DFT results

Within r²SCAN, oxygen-vacancy–chlorine complex near the interface of an amorphous SiO₂ film on amorphous InGaZnO₄ (d_int = 0.3 Å (in a-SiO₂, from interface #1)) (remark: one site in one model; a nearby site is lower; a lower state of another sort isn't counted; not checked against measurements) is found to have a reaction energy of passivation with Cl₂ as the atomic reservoir, EF at midgap of amorphous InGaZnO₄ (negative if exothermic) of -1.23 eV and a reaction energy of passivation by HCl with release of 1/2 H₂, Fermi level at midgap of amorphous InGaZnO₄ (negative = exothermic) of -0.27 eV. wurtzite AlN containing 16.7 at.% dysprosium relative to total cations (cell and ions relaxed to zero stress, one Al₄₀Dy₈N₄₈ SQS cell, single ferroelectric domain) was studied in r2SCAN+rVV10 (remark: not checked against measurements), where its elastic stiffness C11 equals 318 GPa, its elastic stiffness C12 equals 139 GPa, its elastic stiffness C13 equals 118 GPa, its elastic stiffness C33 equals 297 GPa and its elastic stiffness C44 equals 95 GPa. Within r²SCAN, the Ru_Al–F_Al pair (with F off-center) in Al (Fm-3m) (cell with 108 lattice sites, actual separation 3.42 Å, nominal site separation 2.82 Å, 1 bridging host atom, F 3-fold coordinated to Al) is found to have a change in total relaxation volume on association of the two defects of 1.6 Å³, a greatest distance moved by a host atom of 0.23 Å, a Ru Bader charge of -3.37 e, a minimum Ru-Al distance of 2.61 Å, a Ru off-site displacement of 0.20 Å and a F Bader charge of -1.05 e. the fragmentation of gaseous TaBr₂⁺ to TaBr⁺ and a neutral Br atom was studied in ωB97M-V//ωB97X-D3(BJ) (remark: not checked against measurements), where its dissociation energy at 0 K equals 4.13 eV.